Calculated properties

| Compound | Case | Theory | Remark | Result |
|---|---|---|---|---|
| thermal ALD of NiAl on Al/Ni-terminated NiAl(110) from Ni(dmap)2, then Al(CH3)3 | doses: 10 Pa for 2 s then 100 Pa for 10 s, with 5 s purges, dmap: 1-dimethylamino-2-propoxide | a mean-field microkinetic model on optB88-vdW//rev-vdW-DF2 (worse than guessing on published processes) | this model missed its lab check; growth from the precursor alone may be false; the model has no sink for the precursor's carbon, so any that stays limits growth; no growth of NiAl, with solid C favoured; that may be false, as this functional puts deposition too far uphill; the co-reactant alone keeps depositing its own metal | net Al loading per cycle at T = 400 °C 0.51 atoms/nm²; net Ni loading per cycle at T = 400 °C 0.00 atoms/nm² |
| thermal ALD of RuAl on Al-terminated RuAl(100) from Ru(Me-amd)2(CO)2, then Al(CH3CH(CH2)CH3)3 | doses: 10 Pa for 2 s then 100 Pa for 10 s, with 5 s purges, Me-amd: N,N'-dimethylacetamidinate | a mean-field microkinetic model on optB88-vdW//rev-vdW-DF2 (worse than guessing on published processes) | this model missed its lab check; depends on steps whose barriers are unknown; growth from the precursor alone may be false; the precursor already loosens a ligand as it lands; the model has no sink for the precursor's carbon, so any that stays limits growth; the cycles deposit an excess of the co-reactant's metal, with solid Al2O3 favoured; the co-reactant alone keeps depositing its own metal | net Al loading per cycle at T = 300 °C 6000 atoms/nm² |
| thermal ALD of CoAl on Al/Co-terminated CoAl(110) from CoCp(CO)2, then Al(CH3)3, then H2 | doses: 10 Pa for 2 s then 100 Pa for 10 s then 100 Pa for 10 s, with 5 s purges | a mean-field microkinetic model on optB88-vdW//rev-vdW-DF2 (worse than guessing on published processes) | this model missed its lab check; the model has no sink for the precursor's carbon, so any that stays limits growth; no growth of CoAl; that may be false, as this functional puts deposition too far uphill; not yet steady | net Al loading per cycle at T = 200 °C 0.00 atoms/nm²; net Co loading per cycle at T = 200 °C 0.00 atoms/nm² |
| thermal ALD of Ni2Al3 on Al-terminated Ni2Al3(10-11) from Ni(acac)2, then Al(CH3CH(CH2)CH3)3 | doses: 10 Pa for 2 s then 100 Pa for 10 s, with 5 s purges, acac: acetylacetonate | a mean-field microkinetic model on rev-vdW-DF2 (worse than guessing on published processes) | this model missed its lab check; the precursor already loosens a ligand as it lands; the model has no sink for the precursor's carbon, so any that stays limits growth; no growth of Ni2Al3, with solid C favoured; that may be false, as this functional puts deposition too far uphill; the co-reactant alone keeps depositing its own metal | net Al loading per cycle at T = 200 °C 0.00 atoms/nm²; net Ni loading per cycle at T = 200 °C 0.00 atoms/nm²; net Al loading per cycle at T = 300 °C 0.00 atoms/nm²; net Ni loading per cycle at T = 300 °C 0.00 atoms/nm² |